Computed values

## orthorhombic MgCd2MnTe4 [Pmm2, no. 25]
r2SCAN+rVV10 results
hull distance: 11 meV per atom
cohesive energy per atom: 2.89 eV per atom
crystal density: 5.07 g/cc
energy of formation including the spin-orbit interaction: -0.638 eV per atom

## CsRb2Bi2Br9 [P-3m1]
r2SCAN+rVV10 results
formation energy: -1.37 eV per atom